Simulation summary

Q: What does scalar-relativistic CCSD(T) give for an isolated pair of neutral As and Lu atoms (lowest electronic state found, classical scattering by the repulsive part of the potential, by centre-of-mass energy) (remark: not checked against measurements)?
A: The momentum-transport cross section for collisions at 100 eV is 4.64 Å², the momentum-transport cross section for collisions at 300 eV is 2.96 Å² and the momentum-transport cross section for collisions at 1000 eV is 1.67 Å².

Task: estimate the scalar-relativistic r²SCAN result for the Na–Hf pair (neutral atoms, isolated) (lowest electronic state obtained, classical binary collision, repulsive part of the potential only, energy in the centre-of-mass frame) (remark: not checked against measurements).
Answer: momentum-transport cross section for collisions at 100 eV 3.59 Å², momentum-transport cross section for collisions at 300 eV 2.07 Å², momentum-transport cross section for collisions at 1000 eV 1.07 Å² and momentum-transport cross section for collisions at 3000 eV 0.535 Å²

Task: estimate the scalar-relativistic ωB97M-V result for the K–Au pair (neutral atoms, isolated) (lowest electronic state obtained, classical binary collision, repulsive part of the potential only, energy in the centre-of-mass frame) (remark: not checked against measurements).
Answer: momentum-transport cross section for collisions at 100 eV 4.42 Å², momentum-transport cross section for collisions at 300 eV 2.75 Å², momentum-transport cross section for collisions at 1000 eV 1.52 Å² and momentum-transport cross section for collisions at 3000 eV 0.794 Å²

Q: What does scalar-relativistic Hartree-Fock give for an isolated pair of neutral Mg and Bi atoms (lowest electronic state found, classical scattering by the repulsive part of the potential, by centre-of-mass energy) (remark: not checked against measurements)?
A: The momentum-transport cross section for collisions at 100 eV is 4.22 Å², the momentum-transport cross section for collisions at 300 eV is 2.55 Å², the momentum-transport cross section for collisions at 1000 eV is 1.31 Å² and the momentum-transport cross section for collisions at 3000 eV is 0.646 Å².

Task: estimate the scalar-relativistic r²SCAN result for the S–Cs pair (neutral atoms, isolated) (lowest electronic state obtained, classical binary collision, repulsive part of the potential only, energy in the centre-of-mass frame) (remark: not checked against measurements).
Answer: momentum-transport cross section for collisions at 100 eV 4.80 Å², momentum-transport cross section for collisions at 300 eV 2.83 Å², momentum-transport cross section for collisions at 1000 eV 1.38 Å² and momentum-transport cross section for collisions at 3000 eV 0.657 Å²

Q: What does scalar-relativistic PBE0 give for the Fe–La pair (neutral atoms, isolated) (lowest electronic state obtained, classical binary collision, repulsive part of the potential only, energy in the centre-of-mass frame) (remark: not checked against measurements)?
A: The momentum-transport cross section for collisions at 100 eV is 3.96 Å², the momentum-transport cross section for collisions at 300 eV is 2.64 Å², the momentum-transport cross section for collisions at 1000 eV is 1.51 Å² and the momentum-transport cross section for collisions at 3000 eV is 0.804 Å².

Task: estimate the scalar-relativistic Hartree-Fock result for an isolated pair of neutral F and V atoms (lowest electronic state found, classical scattering by the repulsive part of the potential, by centre-of-mass energy) (remark: not checked against measurements).
Answer: momentum-transport cross section for collisions at 100 eV 2.20 Å², momentum-transport cross section for collisions at 300 eV 1.25 Å², momentum-transport cross section for collisions at 1000 eV 0.619 Å² and momentum-transport cross section for collisions at 3000 eV 0.261 Å²

Q: What does scalar-relativistic r²SCAN give for the In–Cs pair (neutral atoms, isolated) (lowest electronic state obtained, classical binary collision, repulsive part of the potential only, energy in the centre-of-mass frame) (remark: not checked against measurements)?
A: The momentum-transport cross section for collisions at 100 eV is 5.93 Å², the momentum-transport cross section for collisions at 300 eV is 3.72 Å², the momentum-transport cross section for collisions at 1000 eV is 2.11 Å² and the momentum-transport cross section for collisions at 3000 eV is 1.13 Å².

Q: What does scalar-relativistic r²SCAN give for the He–Ge pair (neutral atoms, isolated) (lowest electronic state obtained, classical binary collision, repulsive part of the potential only, energy in the centre-of-mass frame) (remark: not checked against measurements)?
A: The momentum-transport cross section for collisions at 100 eV is 1.34 Å², the momentum-transport cross section for collisions at 300 eV is 0.634 Å², the momentum-transport cross section for collisions at 1000 eV is 0.240 Å² and the momentum-transport cross section for collisions at 3000 eV is 0.0871 Å².

Q: What does scalar-relativistic MP2 give for the Rh–Te pair (neutral atoms, isolated) (lowest electronic state obtained, classical binary collision, repulsive part of the potential only, energy in the centre-of-mass frame) (remark: not checked against measurements; far from CCSD(T), as second order isn't enough)?
A: The momentum-transport cross section for collisions at 100 eV is 5.29 Å².

Task: estimate the scalar-relativistic PBE0 result for the Si–Cl pair (neutral atoms, isolated) (lowest electronic state obtained, classical binary collision, repulsive part of the potential only, energy in the centre-of-mass frame) (remark: not checked against measurements).
Answer: momentum-transport cross section for collisions at 100 eV 3.16 Å², momentum-transport cross section for collisions at 300 eV 1.67 Å², momentum-transport cross section for collisions at 1000 eV 0.744 Å² and momentum-transport cross section for collisions at 3000 eV 0.310 Å²

Q: What does scalar-relativistic LDA give for an isolated pair of neutral Na and Bi atoms (lowest electronic state found, classical scattering by the repulsive part of the potential, by centre-of-mass energy) (remark: not checked against measurements)?
A: The momentum-transport cross section for collisions at 100 eV is 3.95 Å², the momentum-transport cross section for collisions at 300 eV is 2.41 Å², the momentum-transport cross section for collisions at 1000 eV is 1.23 Å² and the momentum-transport cross section for collisions at 3000 eV is 0.610 Å².

Task: estimate the scalar-relativistic r²SCAN result for the C–Br pair (neutral atoms, isolated) (lowest electronic state obtained, classical binary collision, repulsive part of the potential only, energy in the centre-of-mass frame) (remark: not checked against measurements).
Answer: momentum-transport cross section for collisions at 100 eV 2.46 Å², momentum-transport cross section for collisions at 300 eV 1.37 Å², momentum-transport cross section for collisions at 1000 eV 0.612 Å² and momentum-transport cross section for collisions at 3000 eV 0.258 Å²

Task: estimate the scalar-relativistic LDA result for the K–Sb pair (neutral atoms, isolated) (lowest electronic state obtained, classical binary collision, repulsive part of the potential only, energy in the centre-of-mass frame) (remark: not checked against measurements).
Answer: momentum-transport cross section for collisions at 100 eV 4.71 Å², momentum-transport cross section for collisions at 300 eV 2.79 Å², momentum-transport cross section for collisions at 1000 eV 1.42 Å² and momentum-transport cross section for collisions at 3000 eV 0.696 Å²

Task: estimate the scalar-relativistic r²SCAN result for the Na–Hg pair (neutral atoms, isolated) (lowest electronic state obtained, classical binary collision, repulsive part of the potential only, energy in the centre-of-mass frame) (remark: not checked against measurements).
Answer: momentum-transport cross section for collisions at 100 eV 3.92 Å², momentum-transport cross section for collisions at 300 eV 2.33 Å², momentum-transport cross section for collisions at 1000 eV 1.19 Å² and momentum-transport cross section for collisions at 3000 eV 0.592 Å²

Task: estimate the scalar-relativistic ωB97M-V result for the La–Os pair (neutral atoms, isolated) (lowest electronic state obtained, classical binary collision, repulsive part of the potential only, energy in the centre-of-mass frame) (remark: not checked against measurements).
Answer: momentum-transport cross section for collisions at 100 eV 5.35 Å², momentum-transport cross section for collisions at 300 eV 3.70 Å², momentum-transport cross section for collisions at 1000 eV 2.21 Å² and momentum-transport cross section for collisions at 3000 eV 1.25 Å²

Task: estimate the scalar-relativistic MP2 result for the Y–Rh pair (neutral atoms, isolated) (lowest electronic state obtained, classical binary collision, repulsive part of the potential only, energy in the centre-of-mass frame) (remark: not checked against measurements; less sure, as one determinant describes the pair poorly; far from CCSD(T), as second order isn't enough).
Answer: momentum-transport cross section for collisions at 100 eV 4.42 Å², momentum-transport cross section for collisions at 300 eV 2.99 Å², momentum-transport cross section for collisions at 1000 eV 1.74 Å² and momentum-transport cross section for collisions at 3000 eV 0.916 Å²

Task: estimate the scalar-relativistic CCSD(T) result for the Pd–In pair (neutral atoms, isolated) (lowest electronic state obtained, classical binary collision, repulsive part of the potential only, energy in the centre-of-mass frame) (remark: not checked against measurements).
Answer: momentum-transport cross section for collisions at 100 eV 5.32 Å² and momentum-transport cross section for collisions at 300 eV 3.44 Å²

Q: What does scalar-relativistic LDA give for the Na–Fe pair (neutral atoms, isolated) (lowest electronic state obtained, classical binary collision, repulsive part of the potential only, energy in the centre-of-mass frame) (remark: not checked against measurements)?
A: The momentum-transport cross section for collisions at 100 eV is 2.68 Å², the momentum-transport cross section for collisions at 300 eV is 1.50 Å², the momentum-transport cross section for collisions at 1000 eV is 0.701 Å² and the momentum-transport cross section for collisions at 3000 eV is 0.324 Å².

Q: What does scalar-relativistic PBE0 give for the Zr–Xe pair (neutral atoms, isolated) (lowest electronic state obtained, classical binary collision, repulsive part of the potential only, energy in the centre-of-mass frame) (remark: not checked against measurements)?
A: The momentum-transport cross section for collisions at 100 eV is 5.96 Å², the momentum-transport cross section for collisions at 300 eV is 3.63 Å², the momentum-transport cross section for collisions at 1000 eV is 1.93 Å² and the momentum-transport cross section for collisions at 3000 eV is 1.03 Å².

Task: estimate the scalar-relativistic CCSD(T) result for the Sb–Ba pair (neutral atoms, isolated) (lowest electronic state obtained, classical binary collision, repulsive part of the potential only, energy in the centre-of-mass frame) (remark: not checked against measurements).
Answer: momentum-transport cross section for collisions at 100 eV 6.38 Å², momentum-transport cross section for collisions at 300 eV 3.93 Å², momentum-transport cross section for collisions at 1000 eV 2.17 Å² and momentum-transport cross section for collisions at 3000 eV 1.15 Å²

Task: estimate the scalar-relativistic PBE0 result for the Si–Ta pair (neutral atoms, isolated) (lowest electronic state obtained, classical binary collision, repulsive part of the potential only, energy in the centre-of-mass frame) (remark: not checked against measurements).
Answer: momentum-transport cross section for collisions at 100 eV 3.92 Å², momentum-transport cross section for collisions at 300 eV 2.41 Å², momentum-transport cross section for collisions at 1000 eV 1.24 Å² and momentum-transport cross section for collisions at 3000 eV 0.630 Å²

Task: estimate the scalar-relativistic Hartree-Fock result for the Sc–In pair (neutral atoms, isolated) (lowest electronic state obtained, classical binary collision, repulsive part of the potential only, energy in the centre-of-mass frame) (remark: not checked against measurements).
Answer: momentum-transport cross section for collisions at 100 eV 4.62 Å², momentum-transport cross section for collisions at 300 eV 2.70 Å², momentum-transport cross section for collisions at 1000 eV 1.41 Å² and momentum-transport cross section for collisions at 3000 eV 0.716 Å²

Task: estimate the scalar-relativistic PBE0 result for the Ni–Xe pair (neutral atoms, isolated) (lowest electronic state obtained, classical binary collision, repulsive part of the potential only, energy in the centre-of-mass frame) (remark: not checked against measurements).
Answer: momentum-transport cross section for collisions at 100 eV 4.30 Å², momentum-transport cross section for collisions at 300 eV 2.78 Å², momentum-transport cross section for collisions at 1000 eV 1.56 Å² and momentum-transport cross section for collisions at 3000 eV 0.823 Å²